## gallium arsenide
SCAN results
calculated energy gap: 0.7 eV
experiment: band gap = 1.43 eV (sphalerite, at Γ)

## lanarkite (Pb₂SO₅)
PBE0@PBE results
calculated energy gap: 5.0 eV

## CoNiSi₂ [Pmn2₁], -1.5% (100) biaxial strain, out-of-plane dimension fixed
PBEsol results
calculated energy gap: 0.0 eV

## Rb₂SrPbBr₆ [P2₁/c], -1.2% axial strain in the [100] direction
PBE0@PBE results
calculated energy gap: 4.0 eV